Calculated properties

Within r²SCAN, Sr3Ga2Si2 (001) [Immm, No. 71] is found to have a work function φ of 1.81 eV.
Mg2ZrO4 [Imma, No. 74] was studied in r²SCAN, where its net magnetic moment μ equals 0.00 μ_B/atom.
Al2VO5 [C2/c] was studied in r²SCAN, where its K0 equals 233 GPa.
Within an optimally tuned hybrid with spin-orbit coupling, chalcopyrite LiInTe2 [I-42d, No. 122] is found to have a calculated E_gap of 2.50 eV. Measurements on it find a band gap of 1.46 eV (chalcopyrite).